First-principles data

compound & space group & functional & density of states within about 0.2 eV of the Fermi level [states/eV per atom] \\
\hline
GaAl$_{2}$N$_{2}$P & P3m1 & BEEF-vdW & 0.067 \\